First-principles data

La2 O5 Sr1 Zn1 (P21/c)
functional: r2SCAN
computed direct gap E_g^dir: 4.43 eV

Al1 O4 V2 (P212121)
functional: r2SCAN+U
computed direct gap E_g^dir: 0.66 eV